{"compound": "La2Rh3Co2B4", "space_group": "Fmmm", "system": "Rh(La)^0 defect, periodic cell with 33 atoms", "method": "DFT-r2SCAN", "density of states within about 0.4 eV of the Fermi level [states/eV per atom]": 0.328}
{"compound": "Ta2Ru3IrAl2", "space_group": "P4mm", "system": "V(Ta)^0 defect (8-fold site), periodic cell with 32 atoms", "method": "DFT-PBEsol", "density of states within about 0.4 eV of the Fermi level [states/eV per atom]": 0.472}
{"compound": "Rb2LiCdF6", "space_group": "Fm-3m", "system": "Na(Li) defect, 1 out of 4", "method": "r²SCAN+D4", "density of states within about 0.4 eV of the Fermi level [states/eV per atom]": 0.520}
{"compound": "ordered PtSe1.6Te0.4", "space_group": "P-3m1", "system": "Pt(i)^0 defect, periodic cell with 45 atoms", "method": "HSE06+D3(BJ)", "density of states within about 0.4 eV of the Fermi level [states/eV per atom]": 0.207}